DFT results

## Sc3MgCu4 (space group R-3m)
r2SCAN meta-GGA results
bulk elastic modulus: 90 GPa

## Hf3Co8Zn (space group R3m)
r2SCAN meta-GGA results
shortest Co–Co distance: 2.40 Å
shortest Hf–Co bond length: 2.73 Å
shortest Co–Zn bond length: 2.76 Å

## LaCrAl4 (space group Pmma)
r2SCAN meta-GGA results
occupation n_5d per La atom: 2.4
occupied La 5d band centre relative to E_F: -2.31 eV
occupation n_4f per La atom: 0.2
occupied La 4f band centre relative to E_F: -1.39 eV
occupation n_3d per Cr atom: 5.3
occupied Cr 3d band centre relative to E_F: -2.06 eV

## NaLa2PtO6 (space group P21/c)
r2SCAN meta-GGA results
occupation n_5d per La atom: 1.1
occupied La 5d band centre relative to E_F: -2.98 eV
occupation n_4f per La atom: 0.2
occupied La 4f band centre relative to E_F: -2.02 eV
occupation n_5d per Pt atom: 7.3
occupied Pt 5d band centre relative to E_F: -4.36 eV

## K2NiF6 (space group Fm-3m)
r2SCAN+U results
m_e*: 3.50 m₀

## RbNa2PbF8 (space group P2/m)
r2SCAN meta-GGA results
conduction-band effective mass 3° off the bc-plane normal: 16 m₀
electron effective mass at 3° from the c axis: 50 m₀

## SrTcPH (space group P4/nmm)
r2SCAN meta-GGA results
ρλ product along the least favorable axis: 213 ×10⁻¹⁶ Ω m²

## SrSn2Se3 (space group Immm)
r2SCAN+rVV10 results
energy separation between the two highest valence bands: 1.12 eV

## Fr2PbI2Cl2 (space group I4/mmm)
r2SCAN+rVV10 results
shear modulus μ: 6.2 GPa
Young modulus: 16.6 GPa
Poisson's coefficient ν: 0.34
density: 5.28 g/cm3
incompressibility K: 17.0 GPa
elastic anisotropy (universal index): 6.9

## YbP5O14 (space group C2/c)
r2SCAN meta-GGA results
average Bader volume per Yb atom: 11.7 Å³
average Bader volume per P atom: 2.9 Å³
average Bader volume per O atom: 16.0 Å³

## C14H13O5P (space group P-1)
r2SCAN+rVV10 results
EFG tensor eigenvalue V_zz for P: -3.66 ×10²¹ V/m²
electric field gradient asymmetry η at the phosphorus nucleus: 0.39

## Ta4CoAl (space group P4/mcc)
r2SCAN meta-GGA results
L* (CIELAB colour): 78
CIELAB a*: 4
b* (CIELAB color): 1
chroma C*: 4